DFT results

compound  symmetry  method  result
Bi3CrSe6  P21/m  r2SCAN+rVV10  minimum Cr–Se interatomic distance 2.49 Å; minimum Bi–Se interatomic distance 2.73 Å
CaLuAgS3  C2/m, #12  DFT-r2SCAN  minimum Ag–S interatomic distance 2.46 Å; minimum Lu–S interatomic distance 2.68 Å; minimum Ca–S interatomic distance 2.90 Å
CsMnBr2Cl  P4/mmm, #123  r2SCAN+U+rVV10  minimum Mn–Cl interatomic distance 2.54 Å; minimum Mn–Br interatomic distance 2.70 Å; minimum Cs–Br interatomic distance 3.70 Å
NaYMgWO6  P2_1, #4  DFT-r2SCAN  minimum W–O interatomic distance 1.82 Å; minimum Mg–O interatomic distance 2.05 Å; minimum Y–O interatomic distance 2.25 Å; minimum Na–O interatomic distance 2.30 Å
RbLuNiO3  Cmcm  r2SCAN+U  minimum Ni–O interatomic distance 1.91 Å; minimum Lu–O interatomic distance 2.23 Å; minimum Rb–O interatomic distance 2.97 Å
Cs3Ac2NpS6  C2/m  r2SCAN+rVV10  minimum Np–S interatomic distance 2.87 Å; minimum Ac–S interatomic distance 3.00 Å; minimum Cs–S interatomic distance 3.51 Å
Ac2CuNiO6  Fm-3m, #225  r2SCAN+U  minimum Ni–O interatomic distance 1.92 Å; minimum Cu–O interatomic distance 1.98 Å; minimum Ac–O interatomic distance 2.76 Å
Y5Ga2Te  I4/mcm  DFT-r2SCAN  shortest Ga–Ga distance 2.81 Å; minimum Y–Ga interatomic distance 3.04 Å; minimum Y–Te interatomic distance 3.27 Å
Li2YbGeOS3  Cm, #8  DFT-r2SCAN  minimum Ge–O interatomic distance 1.78 Å; minimum Li–O interatomic distance 1.99 Å; minimum Ge–S interatomic distance 2.21 Å; minimum Yb–O interatomic distance 2.33 Å
C24H44Cu2O10  P-1  r2SCAN+rVV10  minimum H–C interatomic distance 1.09 Å; minimum C–O interatomic distance 1.26 Å; shortest C–C distance 1.51 Å; minimum Cu–O interatomic distance 1.96 Å
La5IrAg2  Pbam, #55  DFT-r2SCAN  minimum La–Ir interatomic distance 2.71 Å; minimum La–Ag interatomic distance 3.20 Å
Ga2Se2S  Cc, #9  DFT-r2SCAN  minimum Ga–S interatomic distance 2.33 Å; minimum Ga–Se interatomic distance 2.33 Å